DFT results

According to HSE06 hybrid DFT, Ca₂Pd₆As₃ (No. 157) has a density of states within about 0.4 eV of the Fermi energy of 0.218 states/eV per atom.
At the r2SCAN meta-GGA level, the Ge_Ga defect (site 4 of 5) in Ga₅Al₃N₅P₃ (No. 156) (1/15 substitution) shows a density of states within about 0.4 eV of the Fermi energy of 0.094 states/eV per atom.